Computed values

compound & system & theory & remark & ΔE$_{f}$ w.r.t. 0.25 SrZrO$_{3}$ + 0.75 CaZrO$_{3}$ (both perovskite) [meV per formula unit] \\
\hline
Ca-alloyed SrZrO$_{3}$ perovskite with 6 Ca on the Sr sublattice per 8 formula units & one SQS supercell, lattice and ions fully relaxed & DFT-PBEsol & not checked against measurements & 32.7 \\